an isolated pair of neutral Cr and I atoms, lowest electronic state found; scalar-relativistic r²SCAN; HOMO eigenvalue at an interatomic distance of 0.3 Å -6.33 eV; HOMO eigenvalue at an interatomic distance of 0.35 Å -4.54 eV; HOMO eigenvalue at an interatomic distance of 0.4 Å -3.05 eV; HOMO eigenvalue at an interatomic distance of 0.45 Å -6.38 eV; HOMO eigenvalue at an interatomic distance of 0.5 Å -5.55 eV; HOMO eigenvalue at an interatomic distance of 0.6 Å -4.87 eV
CH2C* dissociation to CHC* + H* on Ni-terminated δ-Ni2Si(100) (cell axes ordered b < a < c); r²SCAN+rVV10//rev-vdW-DF2 (remark: not checked against measurements); surface reaction energy ΔE, each adsorbate in its own cell 0.65 eV
a Si dangling bond (backed by three Si) with added F near the interface of HfO2 on Si(001), 0.7 Å into the Si from interface 2, the lower (001) face of Si against HfO2; r²SCAN (remark: one site in one model; the site was built around H, so may be tight; a lower structure may be missing; the passivant also bonds to other atoms; not checked against measurements); binding energy of F relative to a free F atom (positive if bound), charge state 0 before and after binding 6.16 eV; E_bind (isolated F atom reference, E_F = E_VBM(Si), > 0 if bound) 6.02 eV; energy required to remove F as a free atom with E_F at the center of the Si bandgap 5.64 eV; binding energy relative to an isolated F atom with the Fermi level at the Si conduction band minimum (positive = bound) 5.26 eV
the gas-phase dissociative electron attachment e⁻ + SiH2Me → SiH2⁻ + CH3; B2GP-PLYP-D3(BJ)//ωB97X-D3(BJ) (remark: not checked against measurements); thermochemical threshold at 0 K 1.75 eV
V_Si near the interface of Si0.5Ge0.5 grown pseudomorphically on Si(001), 0.7 angstroms inside the Si0.5Ge0.5 from interface 1, at a site with 2 Ge and 2 Si bonds; HISS (remark: one site in one model; shallow levels aren't counted); stable charge state at the VBM of Si0.5Ge0.5 0.00 e; charge state with the lowest formation energy for E_F at the CBM of Si0.5Ge0.5 -2 e
gaseous WO(SiH3O)(SiH3)Cl2; ωB97X-D3(BJ); permanent electric dipole moment (μ) 3.29 D
monoclinic HfO2 (P21/c), Si on Hf's site, net spin 1 μB at charge -1 and 0 μB at charge -2; r²SCAN + one-dimensional multiphonon theory with HSE06 coupling (remark: such values missed their lab check badly, and real capture can be far faster); electron capture cross section by direct multiphonon emission at room temperature for the defect in charge state -1 4e-18 cm²
gas-phase dissociative electron attachment e⁻ + nBuOH → CH3CH2CH2CH2O + H⁻, parent molecule: 1-butanol; ωB97M-V//ωB97X-D3(BJ) (remark: not checked against measurements); thermochemical threshold at 0 K 3.56 eV
gas-phase dissociative ionization e⁻ + TiEtCl → TiCl + C2H5⁺ + 2 e⁻; ωB97M-V//ωB97X-D3(BJ) (remark: not checked against measurements); thermochemical threshold at 0 K 10.54 eV
gaseous FeCpEt(CO), name: carbonyl(cyclopentadienyl)(ethyl)iron; ωB97X-D3(BJ) (remark: a ground state's spin is unsure); zero point energy (ZPE) 4.362 eV
amorphous SiO2 surface with a coverage of 4.1 OH/nm², etch step (*O)3SiF + SF4(g) → (*O)2SiF2 + *OSF3 (SF4 breaking the Si-O back bond), Si center, neighbors before reaction F (1.58 Å), O (1.60 Å), O (1.61 Å) and O (1.63 Å), scission of the 1.60 Å bond, 1.45 nm² cell; r²SCAN+rVV10 (remark: this method missed its lab check on barriers; one patch of a glass that a learned potential made; one site of one small amorphous model; the reference surface relaxed to a lower form; the surface is metastable, as it has a lower form); activation energy E_a with respect to the adsorbed reactant state 0.91 eV; relative TS energy (separated reactants = 0) 0.36 eV; E_a,rev 0.21 eV; effective barrier (largest energy rise from an earlier to a later state along the pathway) 0.91 eV
fcc Rh Σ9 (114)[1-10] symmetrical tilt grain boundary with S impurity, A = 1.23 nm² per solute; GGA-PBEsol (remark: only its sign in r2SCAN was checked against measurements; the fracture surfaces are metastable); Rice-Wang ΔW_sep per solute, most favorable free-surface site on either side of the fracture (< 0 embrittling) -3.10 eV
alpha-Al2O3 (R-3c), interstitial O next to interstitial O, in its lowest form at each charge; HSE (remark: the supercell may bias an open shell's anisotropy; not checked against measurements); dE_f/dε_∥ ((001) biaxial strain, tension positive, charge state +1, E_F = E_VBM) -476 meV/%; lowest slope of formation energy vs. tensile strain among defect orientations, uniaxial stress along [100], charge +1, Fermi level at the valence band maximum -229 meV/%; max. dE_f/dε over orientations (uniaxial stress ∥ [100], tensile ε > 0, q = +1, E_F = E_VBM) -103 meV/%
MoSi2 (I4/mmm), C11b structure, under a constant hydrostatic pressure of 8 GPa, in tension along [100], other stresses relaxed, stress and strain counted from the hydrostatic state; r²SCAN (remark: past the first instability in r2SCAN); shortest Si–Si bond length at peak stress among bonds present in the unstrained crystal 2.49 Å; length of the longest original Si–Si bond at the stress maximum 2.72 Å; smallest molybdenum–silicon separation at maximum stress between atoms that were neighbours at zero strain 2.56 Å; d_max(Mo–Si) at peak stress over pairs that are neighbors at zero strain 2.69 Å
Ga2O3 in the amorphous state, O atom (bonded to 3 Ga at 1.90 to 1.93 Å) (the lower in coupling of 2 such), melt-quench model no. 2, without defects; r²SCAN (remark: such values missed their lab check; a learned potential made the glass); NQCC C_Q for ¹⁷O 5.79 MHz; electric-field-gradient (EFG) asymmetry η 0.48
aqueous cleavage of the Si-H bond of Si(OSiH3)(SiH3)(OH)-H (a cluster model of silicon with oxygen) by OH⁻, 3 additional explicit water molecules, 1 M etchant, associative mechanism; LC-ωPBE-D3(BJ)/SMD//B3LYP-D4 (remark: this method missed its lab check); Gibbs energy change ΔG for forming the prereaction complex from the separated reactants at 25 °C -11.2 kJ/mol; ΔG‡(TS1) relative to separated reactants (Si–O formation + 2 H transfers, 25 °C) 31.9 kJ/mol; Gibbs free energy at 25 °C of adduct intermediate Int1 referenced to the infinitely separated reactants 3.9 kJ/mol; Gibbs energy of the Si–H cleavage transition state (TS2) at 25 °C measured from the reactants at infinite separation 36.2 kJ/mol; ΔG(separated reactants → Int2) at 25 °C, with the bond cleaved and a new substituent on the central atom 17.2 kJ/mol; free energy of the product complex with respect to the isolated reactants at 25 °C -95.8 kJ/mol
amorphous In-Ga-Zn oxide (In:Ga:Zn = 10:1:1), O atom (bonded to 3 In; 2.87 Å from the defect) at an O vacancy holding one H (charge +1; as H on metal; the missing O was bonded to 3 In; nearest metals In at 1.8 Å, In at 2.2 Å, In at 2.3 Å, In at 3.2 Å and In at 3.6 Å); HSE06 on r²SCAN geometries (remark: such values missed their lab check; a learned potential made the glass); NQCC C_Q for ¹⁷O 4.37 MHz
CoSi2 (cobalt disilicide) (Fm-3m), freestanding 1.24-nm-thick (100)-oriented thin film, conduction along [011] at 300 K, ordered array of 7.1 hydrogen adatoms per nm² on the upper face of 9 atomic layers ending in silicon on both sides; RPBE on rescaled r²SCAN geometries (remark: not checked against measurements); ballistic conductance per unit width 12.9 G₀/nm; Sharvin conductance per unit cross section G_Sh/A 0.799 ×10¹⁵ S/m²; per-area ballistic conductance ratio (G/A)/(G/A)_bulk 1.02; σ/σ_bulk (same constant τ) 0.827; ballistic conductance relative to the clean film along the same crystal direction 0.937
gas-phase dissociative ionization e⁻ + HfEtCl3 → HfEtCl2⁺ (rearranged) + Cl + 2 e⁻; ωB97M-V//ωB97X-D3(BJ) (remark: not checked against measurements); thermochemical threshold at 0 K 12.16 eV
P21/c monoclinic phase of Hf0.5Zr0.5O2 with Si dopants occupying 6.25% of cation sites, epitaxially strained to the (111) plane of the polar phase at -1% biaxial strain, in its own lowest-energy orientation, single Hf15Zr15Si2O64 SQS; r²SCAN+rVV10 (remark: the monoclinic phase is strongly distorted); effective CN of O 3.0; average length of bonds to O 2.073 Å
NiAl (CsCl prototype), Σ5 (310)[001] symmetric tilt GB, Ru on Al site, A = 0.78 nm² per solute; RPBE (remark: not checked against measurements); Rice-Wang ΔW_sep per solute, most favorable free-surface site on either side of the fracture (< 0 embrittling) 0.25 eV
interstitial H in amorphous InGaZnO4 of low density (4.75 g/cm³), 168-atom sample no. 3; r²SCAN (remark: a learned potential made the glass; not checked against measurements; the RPA puts such levels lower in energy); position of the (+1/-1) defect level below the bottom of the conduction band (energetically most favourable site for each charge, hydride centres only at -1) -0.74 eV; thermodynamic (+1/-1) level measured downwards from the conduction band minimum, with the site optimized separately for each charge state -0.56 eV
amorphous multicomponent oxide with In, Ga and Zn cations in a mole ratio of 1:2:1, Zn atom (bonded to 4 O; to 5 O without the defect; 2.62 Å from the defect) at an O vacancy (charge +2; the missing O was bonded to 1 In and 2 Ga; nearest metals Ga at 2.0 Å, In at 2.4 Å, Ga at 2.6 Å, Zn at 2.6 Å and In at 3.2 Å); r²SCAN (remark: not checked against measurements; a learned potential made the glass; includes a lasting rearrangement of the glass; without the cell's charged background, about 0.2 eV higher per unit of positive charge; with the core hole its sign may differ); Zn 1s XPS binding energy shift (initial-state approximation) referenced to the mean of all Zn sites in the defect-free film 0.00 eV; defect-induced initial-state shift in the Zn 1s binding energy of the same atom -0.02 eV
hafnon (hafnium(IV) silicate), vacant Hf site (Va_Hf), N↑ − N↓ equivalent to 1 μB at q = -1 and 0 μB at q = -2; HSE (remark: one charge is never the lowest (negative U)); mass-weighted lattice relaxation ΔQ between the -1 and -2 charge states 2.67 amu^½ Å; largest single-atom relaxation between charge states -1 and -2 0.16 Å